MoTc₂P₁₂ [C2/c] | r2SCAN | density ρ: 4.74 g/cm3 | energy relative to competing phases: 52 meV atom⁻¹ | crystal binding energy relative to isolated atoms: 4.33 eV per atom
NiAs-type scandium monotelluride | r²SCAN+rVV10 | ΔEf: -1.36 eV per atom